When the point defect Fe_Ge in tetragonal NaGaGeS4 (space group I-4) (site fraction 1/4) is calculated with DD-r2SCANH, the theoretical largest eigenvalue gap in the neighborhood of the Fermi level is 1.757 eV, the theoretical energy of the lowest unoccupied state relative to the highest occupied state is 1.757 eV, the total spin magnetic moment of the cell is 4 Bohr magnetons and the largest local spin magnetic moment μ_spin is 3.537 Bohr magnetons.
We ran DFT-r2SCAN on tetragonal CdGa2SiAs4 (space group I-42m) and found that its mean atomic volume is 23.4 Å^3/atom.
We ran DFT-PBEsol on Cd3HgS3Se (space group Cm) and found that its lowest optical phonon frequency at Γ (imaginary shown as negative) is 29.15 cm-1.
When the (10-10) surface of Ti6ZnAs2 (space group P-62m) (5.9 Å film) is calculated with HSE12s, the work function is 3.82 eV.
We ran DFT-HSE06 on a cubic Cr4AlTe8(001) slab (space group F-43m) (11.1 Å thick film) and found that its theoretical energy gap is 0.00 eV.
We ran PET-OMat-S (machine-learned potential) on tetragonal Rh3CoGa4 (space group P4/mmm) and found that its formation energy per atom is -0.56 eV per atom.
When Be substituting for Al in Ga3AlBAs5 (space group Imm2) (1 in 5) is calculated with r2SCAN+SOC (remark: doubtful: it includes the strain energy of another functional's geometry), the ΔE_sub is 0.86 eV.
We ran DFT-r2SCAN on the point defect V_Te^× (site 2 of 7) in trigonal ordered ZnSe0.125Te0.875 (space group P3m1) (48-atom simulation cell) and found that its average outward movement of the atoms coordinating the defect site is -0.121 Å and its largest displacement magnitude among host-lattice atoms is 1.260 Å.
When hexagonal Sc3Pd2PtSn3 (space group P-6) is calculated with DFT-r2SCAN, the DOS within ~0.4 eV of E_F is 0.357 states/eV per atom.
We ran HSE12 on a triclinic V3Mo3Al(001) slab (space group P-1) (11.4 Å thick film) and found that its theoretical energy gap is 0.00 eV.
When tetragonal Mg3Sc4Cu (space group P4/mmm) is calculated with DFT-r2SCAN, the a is 3.316 Å, the length of lattice vector c is 15.85 Å, the mass density is 3.014 g cm⁻³, the mean nearest-neighbour distance is 3.019 Å and the shortest interatomic distance d_min is 2.801 Å.
When F substituting for O (site 1 of 3) in CaHfGeO5 (space group C2/c) (1 in 20) is calculated with DFT-HSE06, the ΔE_sub is 1.39 eV.
We ran rMS-RPBEl on the point defect V_Se^× (site 2 of 5) in monoclinic Hf4S2Se5Te (space group Pm) (48-atom simulation cell) (remark: doubtful: the moment doesn't fit the electron count, so bands are partly filled on this k-mesh) and found that its theoretical energy of the lowest unoccupied state relative to the highest occupied state is 0.000 eV.
When a hexagonal Y2SnC(10-10) slab (space group P63/mmc) (9.3 Å thick film) is calculated with DFT-PBEsol, the work function is 3.05 eV.
We ran optB88-vdW on a tetragonal Ni6SnTe2(100) slab (space group I4mm) (3.7 Å thick film) and found that its DOS within ~0.2 eV of E_F is 1.191 states/eV per atom.
We ran DFT-PBEsol on the point defect Co_Ru (site 1 of 2) in orthorhombic Ca2Ru2O7 (space group Imma) (site fraction 1/8) and found that its DOS within ~0.4 eV of E_F is 0.548 states/eV per atom, its spin polarisation in the vicinity of the Fermi level is -7.18 % and its largest local spin magnetic moment μ_spin is 1.162 Bohr magnetons.
When a cubic RuSeTe(001) slab (space group P213) (6.2 Å thick film) is calculated with DFT-HSE06, the theoretical direct band gap is 1.579 eV.
We ran optB88-vdW on the (100) surface of AuCu2Zn (space group I-4m2) (9.4 Å film) (remark: doubtful) and found that its DOS within ~0.2 eV of E_F is 0.261 states/eV per atom.
We ran DFT-r2SCAN on AuSnSb (space group R3) and found that its mean atomic volume is 25.5 Å^3/atom.
We ran DFT-PBEsol on Mg4Hf4SbAs3 (space group Amm2) and found that its speed of sound (longitudinal, polycrystalline) is 4.228 km s⁻¹, its isotropic aggregate V_S is 2.338 km s⁻¹ and its Debye temperature from elastic constants is 283.8 K.
When zinc-blende CdSe (space group F-43m) is calculated with BEEF-vdW, the theoretical largest eigenvalue gap in the neighborhood of the Fermi level is 0.683 eV and the theoretical energy of the lowest unoccupied state relative to the highest occupied state is 0.683 eV. In the lab, it shows a band gap of 1.7 eV (sphalerite, 300 K, direct).
We ran v2-sregTM on a hexagonal Mg3Y3Ir2Au(10-10) slab (space group P-62m) (12.7 Å thick film) and found that its theoretical energy gap is 0.00 eV.
When the point defect Ta_Ti in tetragonal Ti2C (space group I41/amd) (site fraction 1/16) is calculated with DFT (LDA) (remark: doubtful: it includes the strain energy of another functional's geometry), the ΔE_sub is 0.21 eV.
We ran DFT-r2SCAN on the point defect La_Al^× (site 1 of 3) in tetragonal La2AgCu3Al4 (space group P-4m2) (30-atom simulation cell) and found that its DOS within ~0.4 eV of E_F is 0.574 states/eV per atom.
When monoclinic TiTa2Si2Ge4 (space group C2) is calculated with PET-MAD-S 1.6 (machine-learned potential), the modulus of rigidity (Hill average) is 112.8 GPa, the Young's modulus E in the Hill approximation is 266.8 GPa, the largest normal-mode wavenumber at the simulation cell's Brillouin-zone center is 329.8 cm-1, the ΔE_mix vs. C222 TiTa2Ge6 and C222 TiTa2Si6 is 12.77 meV atom⁻¹, the Poisson's ratio from the Hill-averaged bulk and shear moduli is 0.182 and the speed of sound (longitudinal, polycrystalline) is 5.633 km s⁻¹.
We ran DFT-r2SCAN on the point defect W_Ta in rhombohedral HfTaC2 (space group R-3m) (site fraction 1/7) and found that its ΔE_sub is 1.73 eV.
We ran r2SCANh on the point defect O_F (next to 1 Sc) in orthorhombic ScAg2CoF7 (space group Imma) (site fraction 1/28) (remark: not the ground state) and found that its theoretical largest eigenvalue gap in the neighborhood of the Fermi level is 2.299 eV, its total spin magnetic moment of the cell is 13 Bohr magnetons and its largest local spin magnetic moment μ_spin is 2.871 Bohr magnetons.
When an orthorhombic BeGeN2(010) slab (space group Pna21) (5.9 Å thick film) is calculated with r2SCAN+rVV10, the CBM depth below vacuum is 3.46 eV.
When the point defect V_O^× (site 6 of 6) in triclinic LiFeO3 (space group P1) (30-atom simulation cell) is calculated with DFT-r2SCAN (remark: not the ground state), the total spin magnetic moment of the cell is 18 Bohr magnetons and the largest local spin magnetic moment μ_spin is 2.904 Bohr magnetons.
When a trigonal Mg6PtAg2(10-10) slab (space group P-3m1) (12.2 Å thick film) is calculated with PET-OMat-S (machine-learned potential), the γ_surf is 0.80 J/m^2.
We ran HSE12 on a hexagonal HfCuZn(10-10) slab (space group P-62m) (17.5 Å thick film) (remark: doubtful: it includes the strain energy of another functional's geometry) and found that its γ_surf is 2.29 J/m^2.
We ran DFT-PBEsol on tetragonal LaYAu4 (space group P4/mmm) (remark: without LO-TO splitting) and found that its highest-frequency Γ mode without LO–TO splitting is 176 cm-1.